DFT results

CrCo (P-6m2, hexagonal) by PBEsol -> average DOS within approximately ±0.2 eV of the Fermi level 1.228 states/eV per atom, mean Fermi speed 3.046 10⁵ m/s, relative energy vs. the P4/mmm polymorph 73.03 meV atom⁻¹
Cr3Si-type Nb3Si, biaxial ε∥ = +1.2%, (111) plane by rSCAN -> average DOS within approximately ±0.2 eV of the Fermi level 1.297 states/eV per atom
Ag2CuSbSe4 (Pmm2, orthorhombic) by r2SCAN (remark: doubtful: it includes the strain energy of another functional's geometry) -> E − E(I-42m ordering) 75.28 meV atom⁻¹
Ta4ReTe10 (Cm, monoclinic), +2% biaxial strain in (001), no Poisson relaxation by optPBE-vdW -> average DOS within approximately ±0.4 eV of the Fermi level 0.539 states/eV per atom
Ta2NbW5 (Amm2, orthorhombic) by rev-vdW-DF2 -> average DOS within approximately ±0.4 eV of the Fermi level 0.533 states/eV per atom
CoPtSi (P4/nmm), -2.25% uniaxial strain along [001], other dimensions held by PET-OMat-S (machine-learned potential) -> energy relative to the unstrained structure 8.013 meV atom⁻¹, uniaxial stress σ (positive in tension) -9.209 GPa
Fe3Ir2Ni5 (P3m1, trigonal), at the lattice parameters of Fe3Co2Ni5 by r2SCAN -> average DOS within approximately ±0.2 eV of the Fermi level 0.936 states/eV per atom, spin polarization ratio near the Fermi energy -31.32 %, largest single-site spin moment (m_max) 2.675 μB
Zr5Ti3Co2Ag6 (I4mm, tetragonal) by PBEsol -> lattice parameter along the a axis 4.130 Å, lattice parameter c 32.17 Å, ρ 8.258 g cm⁻³, average distance from each atom to its closest neighbor 2.801 Å, min. Co–1NN distance 2.570 Å, maximum distance from Co to its first-shell neighbors 2.920 Å
BaIr2BAs (I4mm) by sX-LDA -> calculated band-gap energy 0.00 eV
LiNbO3-type lithium tantalate, sheared by +3.38% between the [0001] and [11-20] axes by PBEsol (remark: doubtful) -> directional harmonic mean hole mass ⟨1/mh*⟩⁻¹ 1.923 m_0
dibromogermane (GeH2Br2) (C2/c, monoclinic) by rVV10 -> V/N 21.8 Å^3/atom
SnSi3O8 (C2) by PBEsol -> formation energy -2.50 eV per atom
Ti2F3Br3 (Amm2, orthorhombic) by PBEsol+DMFT -> highest long-lived on-site d-electron moment in the paramagnetic (PM) phase 0.393 μB, largest unscreened (instantaneous) d-shell local moment 1.331 μB, effective mass enhancement 1.538
2H-vanadium ditelluride by rVV10 -> magnetic moment 0.31 μB per atom
Hf6AlGaN (P3m1, trigonal) by PBEsol -> average DOS within approximately ±0.2 eV of the Fermi level 0.935 states/eV per atom
RuPtNiAl (F-43m) by HSE06 -> formation energy -0.21 eV per atom
Cu2Sn2P3Sb (C2, monoclinic) by PBEsol -> V/N 22.5 Å^3/atom
Hf4Ni4BiSb3 (P21/m, monoclinic) by SevenNet-l3i5 (machine-learned potential) (remark: doubtful: it includes the strain energy of another functional's geometry) -> formation energy -0.42 eV per atom
Mg3SnSSe3 (Cm, monoclinic) by MACE-MPA-0 (machine-learned potential) -> incompressibility 55 GPa
Mg4Zr4NiPd7 (Cm, monoclinic) by optPBE-vdW -> average DOS within approximately ±0.4 eV of the Fermi level 0.644 states/eV per atom
VFeNi2 (P4/mmm, tetragonal) by BEEF-vdW (remark: doubtful) -> V/N 11.5 Å^3/atom
CsNa2Sb (R3m, rhombohedral) by SevenNet-0 (machine-learned potential) -> lowest Γ-point phonon frequency excluding acoustic modes (imaginary reported as negative) 46.47 cm-1
Ti3Sn5 (Pmmm, orthorhombic) by PET-OMat-S (machine-learned potential) -> incompressibility 82 GPa
Ti2Si2O7 (C2/m, monoclinic), ε_[010] = +0.75%, uniaxial by PBEsol -> maximum distance from Ti to its first-shell neighbors 2.097 Å, average transverse strain -0.268 %